First-principles data

formula & symmetry & case & theory & remark & result \\
\hline
the gas-phase reaction Sr(Me-amd)2 → Sr(Me-amd) + Me-amd & - & Me-amd: N,N'-dimethylacetamidinato & ωB97M(2)//PBE0-D3(BJ) & not checked against measurements & BDE at 298 K 392.3 kJ mol⁻¹ \\
theta-Al$_{2}$O$_{3}$ & - & vacancy on the Al sublattice, charge 0, spin 3/2, on the Al site with 4 O at a mean 1.77 Å, about C2 symmetry, nucleus: Al with 4 O at 1.75 to 1.79 Å, 3.4 Å from the atom with the most spin, mean of 2 alike & HSE06 hybrid DFT & the ground state is unsure; the isotropic part lacks core polarization & a$_{iso}$(²⁷Al) -5.24 MHz; axial part b of the aluminum-27 hyperfine interaction (A∥ = A$_{iso}$ + 2b) -0.23 MHz \\
gaseous BF(OH) & - & name: fluoro(hydroxo)boron & ωB97X-D3(BJ) & - & Hirshfeld partial charge on boron 0.20 e; Hirshfeld partial charge on fluorine -0.14 e; sum of Hirshfeld atomic charges over the OH ligand -0.06 e; B Hirshfeld spin population 0.80; F Hirshfeld spin population 0.09; Hirshfeld spin density on the hydroxide ligand 0.12 \\
amorphous InGaZnO$_{4}$ (a-InGaZnO$_{4}$) & - & Ga atom (bonded to 6 O at 1.92 to 2.23 Å), pristine, quenched model 6 & r2SCAN with semicore states & such values missed their lab check; a learned potential made the glass & ⁷¹Ga C_Q 12.2 MHz \\
ligand redistribution SiH(CH$_{3}$)$_{3}$(g) + Zn(C$_{2}$H$_{5}$)$_{2}$(g) → SiH(CH$_{2}$CH$_{3}$)(CH$_{3}$)$_{2}$(g) + Zn(C$_{2}$H$_{5}$)(CH$_{3}$)(g) & - & - & ωB97X-D3(BJ) & - & Δ$_{r}$S(298 K, 1 bar) 17.3 J/(mol K); ΣZPE(products) − ΣZPE(reactants) -0.6 kJ mol⁻¹ \\
gaseous Si(NMe2)2(OH)2 & - & - & PBE0-D3(BJ) & - & Si-N bond distance, center to ligand 1.701 Å; Si-O bond distance, center to ligand 1.651 Å; intrinsic atomic orbital (IAO) charge of the central Si atom 1.65 e; QTAIM charge on the central Si 3.21 e \\
CHNH$_{2}$* → CHNH* + H* on N/Ti-terminated TiN(100) & - & - & r2SCAN+rVV10//rev-vdW-DF2 & the same calculation in rev-vdW-DF2 missed its lab check; the barrier may be too low, as DFT didn't follow the whole path & barrier height from the adsorbed reactant to the transition state 1.09 eV \\
amorphous HfO$_{2}$ film surface with an areal OH density of 6.7/nm² & - & reaction O-H* + Hf(OtBu)4 → O-Hf(OtBu)3* + tBuOH (Hf(OtBu)4 = tetrakis(tert-butoxo)hafnium) at a full inhibitor layer of (dimethylamino)trimethylsilane (bound by SiMe3(NMe2) + H* → SiC3H9* + C2H7N; 2.5 per nm²), less one molecule per cell,, at a gas pressure of 10 Pa, in a 1.19 nm² simulation cell & transition-state theory on r2SCAN+rVV10 & not checked against measurements; crowded by its periodic images; one patch of a glass that a learned potential made; with estimated vibrations & Arrhenius parameter E$_{a}$ for the rate constant from the adsorbed state at 250 °C 1.44 eV; log10(A / s⁻¹) for the reaction from the adsorbed state at 250 °C 10.0; log10 of the rate constant from the adsorbed state in s⁻¹ at 250 °C -3.9 \\
interfacial P in the Cu(111)/N-TiN(111) coincidence interface (N-terminated TiN) & - & A = 0.66 nm² per solute, coincidence lattice of 4:3 surface meshes, azimuthal rotation 30°, TiN strained by -2.4% and -2.4% & RPBE & the same calculation in r2SCAN missed its lab check; an idealized interface, with no sites tried inside the TiN & ΔW$_{sep}$ per solute atom (Rice-Wang), solute on the TiN fracture surface, negative for embrittlement -1.32 eV \\
a free-standing (100) film of 6 cation layers cut from polar orthorhombic (Pca21) Hf0.5Zr0.5O2 & - & polar axis c, Hf and Zr in alternate planes, with 2 HF taken up on each face per 26 Å² cell & r2SCAN on r2SCAN+rVV10 geometries & not checked against measurements; sensitive to the arrangement of H & vacuum level on the side the polarization points toward minus that on the opposite side -0.18 eV \\
gaseous CH2C≡CH & - & name: propargyl radical & binary-encounter-Bethe (BEB) theory on Hartree-Fock orbitals with an ωB97M-V threshold & - & maximum total EI cross section 6.65 Å² \\
Al$_{3}$Sc & Pm-3m & F diffusing interstitially, F$_{2}$ atmosphere at 1 bar, treated as a dilute solid solution with no compound precipitation & PBEsol + harmonic transition-state theory on rescaled r2SCAN geometries and vibrations & not checked against measurements; beyond the dilute limit, so only a formal value & log10 P (permeability in atoms/m/s, T = 100 °C) 37.1; log10 P (permeability in atoms/m/s, T = 400 °C) 28.9; log10 P (permeability in atoms/m/s, T = 800 °C) 25.1 \\
CH$_{3}$O* dissociation to CH$_{3}$* and O* on the Mo/N termination of β-Mo$_{2}$N(001) & - & - & rev-vdW-DF2 & - & breaking C-O bond distance at the TS 1.82 Å; absolute value of the transition-state imaginary frequency, frozen slab 645 cm-1; q$_{Bader}$(ads) at the TS -0.85 e; ZPE correction to the forward barrier -0.10 eV \\
GaSb & F-43m & Ti on Ga's site at the antiphase boundary on (110), defect charge +1, its bulk site taken as zero & PBEsol on rescaled r2SCAN geometries (VASP) & not checked against measurements & site energy at 1.0 Å from the fault center with 1 Ga and 3 Sb neighbors 0.431 eV; E$_{seg}$ (3.3 Å from the fault midplane, coordinated by 4 Sb) -0.018 eV \\
hydrogenated amorphous silicon carbonitride (SiCN:H) with 21% H (modelled as Si46N32C26H28) & - & reaction Si-C + H2O → Si-OH + H-C of one molecule with one Si-C bond, at one 1.9 Å bond picked as typical, with the attacked Si bonded to 2 N and 2 C, and the leaving C to 2 H and 2 Si at angles of 107°, 110° and 112° to the bond & r2SCAN+rVV10 & barely checked against measurements; the glass is a bond-switching model; this glass's gap and easiest reactions may be those of defects; probably about 0.2 eV too low, to judge by coupled cluster on molecules & energy of the activated complex relative to the free gas and the bare glass 2.33 eV \\
amorphous Si3N4 & - & reaction Si-N + H2S → Si-SH + H-N of one molecule with one Si-N bond, at one 1.65 Å bond picked for a low transition state and for a low product, with the attacked Si bonded to 4 N, and the leaving N to 3 Si at angles of 118° and 132° to the bond, in the product & r2SCAN+rVV10 & a learned potential made the glass; the molecule splits at another bond first; the attacked bond doesn't fully break & Bader effective charge of the Si being attacked 3.02 e; Bader effective charge of the departing N atom -2.04 e; Bader effective charge of the S atom originating from the molecule -0.87 e; Bader charge q(H) of the transferred atom 0.42 e \\
4H-SiC & - & defect pair of a vacancy on the Si sublattice and a vacancy on the Si sublattice, on hexagonal and quasi-cubic Si lattice sites, respectively, total spin moment 6 μB in the -2 charge state and 5 μB in the -3 charge state, a metastable rather than ground state in the -2 and -3 charge states & HSE06 hybrid DFT & the same atoms are lower as another defect; the pair isn't bound at some charges; such energies were too low in their lab check & E$_{em}$ for electron capture at q = -2 (vertical, if radiative) 0.16 eV; vertical photoionisation energy for electron release from charge state -3 0.80 eV; vertical emission energy for radiative capture of a hole by the defect in charge state -3 2.35 eV; vertical excitation energy from the VBM to the defect level, initial charge state -2 2.98 eV \\
N$_{2}$O on Si(100)-(2×1) with each dimer atom capped by a single H & - & undissociated, 0.85 molecules/nm² & HSE06-D3//r2SCAN+rVV10 & not checked against measurements; at best metastable, as a reacted form is lower in r2SCAN+rVV10 & adsorption energy (negative if bound) -0.18 eV \\
Rh(CF$_{3}$C(O)CC(CF$_{3}$)O)(CO)$_{2}$/Rh(211) adsorption system & - & - & RPBE//rev-vdW-DF2 & the same calculation in rev-vdW-DF2 missed its lab check & E$_{form}$ (ref. Rh(s), CH$_{4}$(g), H$_{2}$O(g), HF(g), H$_{2}$(g)) 14.32 eV \\
wurtzite-type GaN with scandium substituted on 25% of the cation sites & - & ε = 0% (biaxial), (0001) film, Ga$_{36}$Sc$_{12}$N$_{48}$ SQS supercell, collective wurtzite-to-wurtzite inversion via the layered-hexagonal geometry & DFT (PBEsol) & not checked against measurements & ferroelectric switching barrier 362.9 meV per formula unit; energy of the switched state referenced to the as-built state, dopants staying on the same sites 1.7 meV per formula unit \\
Mo(110), with half a layer of O in threefold hollows (2×1) & - & surface Mo atom (bonded to H, O and 10 Mo; 1.1 Å below the adsorbate-free surface's top heavy atom) beside reacted acetylacetone (enol) (split into C5H7O2 (on Mo) and H (on Mo)), coverage 0.89 per nm² & RPBE ΔSCF on r2SCAN+rVV10 geometries & its lab check passed, but had no case like this; other products may be lower & E$_{B}$(Mo 3d5/2) (E$_{F}$ = 0, calibrated to one experimental line) 228.08 eV; Mo 3d5/2 binding energy shift relative to the substrate peak 0.19 eV \\
gaseous WOCl4(OH2) & - & name: aquatetrachlorooxotungsten & ωB97M-V//ωB97X-D3(BJ) & not checked against measurements & IE_v 10.94 eV; adiabatic ionization potential 9.96 eV; vertical EA 3.32 eV; adiabatic electron affinity (EA_a) 3.66 eV; vertical detachment energy of the anion 3.96 eV \\
zinc blende BN & - & P substituting for B, net charge +1, 1 unpaired e⁻, 1E20 defects/cc, free-carrier scattering omitted & PBEsol (partly with r2SCAN force constants) + T-matrix and Boltzmann transport & the same calculation in r2SCAN missed its lab check on dopants that give free carriers; the defect's scattering is probably a little low; leaves out scattering by the defect's spin or reorientation & average inverse phonon lifetime due to defects at 3 THz 0.12 ns⁻¹; average inverse phonon lifetime due to defects at 4 THz 0.39 ns⁻¹; average inverse phonon lifetime due to defects at 6 THz 2.5 ns⁻¹; average inverse phonon lifetime due to defects at 8 THz 13 ns⁻¹; average inverse phonon lifetime due to defects at 12 THz 180 ns⁻¹; average inverse phonon lifetime due to defects at 16 THz 120 ns⁻¹ \\
reaction TiHCpCl2* + H* → TiCpCl2* + H2* on Al-terminated Al3Ti(110) & - & - & harmonic transition-state theory on optB88-vdW//rev-vdW-DF2 & the same calculation in rev-vdW-DF2 missed its lab check on barriers; no saddle, and the path may rise further & log10(k$_{f}$/s⁻¹) at 200 °C, per site at unit coverages 4.0; log10(k$_{f}$/s⁻¹) at 300 °C, per site at unit coverages 5.5; log10(k$_{f}$/s⁻¹) at 400 °C, per site at unit coverages 6.6; log10 k$_{b}$ (s⁻¹ per site, unit coverages) at 300 °C 4.7 \\